Simulation summary

| formula | space group | system | functional | remark | electron affinity χ [eV] |
|---|---|---|---|---|---|
| Ba2OHI | - | (100) film, ~12 Å thick, indexed on the ordered crystal's axes, outermost Ba replaced by Ca | WC | - | 1.41 |
| NaMg2AlSe4 | I-42m, tetragonal | (100)-oriented surface, 12.6 Å thin film | HSE06 | - | 3.75 |
| Hf2ZrS4Se2 | Cm, monoclinic | sheet, 1-layer-thick film | rVV10 | - | 5.19 |
| Ga3B2NP4 | R3m, rhombohedral | (11-20)-oriented surface, 5.2 Å thin film | r2SCAN | - | 5.33 |
| CdHg2STe2 | Cmc2_1, orthorhombic | (100)-oriented surface, 13.3 Å thin film | rVV10 | - | 4.65 |
| HgZn4S2Te3 | Cm | (010) surface, 4.1 Å film | vdW-DF3-opt1 | - | 3.59 |
| MgGe2I6 | C2/m, monoclinic | sheet, 1-layer-thick film | r2SCAN+rVV10 | - | 3.35 |
| BaPdO3 | C2/m, monoclinic | (100)-oriented surface, 4.9 Å thin film | HISS | - | 1.58 |
| HfZrSnS6 | - | sheet | r2SCAN+rVV10 | - | 5.86 |
| RhAsTe | - | (001) film, roughly 12 angstroms thick | HLE17 | - | 5.71 |
| HfSeHBr | R3m | sheet, 2 layers | LDA | doubtful | 5.52 |
| calcium hexafluorotitanate (CaTiF6) | C2/m, monoclinic | (100)-oriented surface, 12.3 Å thin film | r2SCAN+rVV10 | - | 4.52 |